First-principles data

[HSE06] Co2 Rh1 Sc3 in P4/mmm, (1 0 1) surface plane, 11.8 Å film (remark: doubtful): mean density of states in a window of roughly ±0.2 eV centred on EF = 0.327 states/eV per atom
[PBEsol] Bi1 Sc1 Zr1, (001)-oriented film, about 8 Å thick (on the ordered crystal's own axes), with Li for the outermost Sc: mean density of states in a window of roughly ±0.2 eV centred on EF = 1.241 states/eV per atom
[optB86b-vdW] Cr1 O4 Ru1 in Cmmm, (1 0 0) surface plane, 12.6 Å film (remark: doubtful): mean density of states in a window of roughly ±0.2 eV centred on EF = 0.661 states/eV per atom, spin polarisation near the Fermi level = 18.66 %, largest single-site spin moment (m_max) = 2.027 μ_B
[HSE06] YIr2B2 in Fddd, (010) surface, 6.9 Å film: mean density of states in a window of roughly ±0.2 eV centred on EF = 0.373 states/eV per atom
[r²SCAN] Mo1 Rh4 in I4/m: mean density of states in a window of roughly ±0.2 eV centred on EF = 1.132 states/eV per atom
[r2SCAN+SOC] Ba3 Ge2 Zn4 in C2/m, (0 1 0) surface plane, 6.6 Å film: mean density of states in a window of roughly ±0.2 eV centred on EF = 0.578 states/eV per atom
[HSE06] Mo5 V4 in I4/mmm, (1 1 0) surface plane, 12.9 Å film: mean density of states in a window of roughly ±0.2 eV centred on EF = 0.597 states/eV per atom
[optB88-vdW] C1 Ir1 V2, (112̄0)-oriented film, about 7 Å thick (on the ordered crystal's own axes): mean density of states in a window of roughly ±0.2 eV centred on EF = 0.900 states/eV per atom